Simulation summary

1. amorphous InGaZnO4 with a low mass density of 5.24 g cm⁻³, O atom (neighbours Ga at 1.86 Å (which has 3 O), Zn at 1.99 Å (4 O), In at 2.09 Å (5 O); 2.78 Å from the defect) at an O vacancy (charge 0; the missing O was bonded to 2 Ga and 1 Zn; nearest metals Ga at 1.3 Å, Ga at 1.5 Å, Zn at 3.1 Å, Ga at 3.9 Å and In at 3.9 Å), spectrum broadened by 1 eV, photon energies calibrated using the experimental ZnO peak: r2SCAN with a full core hole (remark: not checked against measurements; a learned potential made the glass) peak cross-section of the O K-edge absorption (1st of 4 peaks) 1.04 Mb, peak cross-section of the O K-edge absorption (2nd of 4 peaks) 0.68 Mb, peak cross-section of the O K-edge absorption (3rd of 4 peaks) 0.61 Mb, peak cross-section of the O K-edge absorption (4th of 4 peaks) 0.45 Mb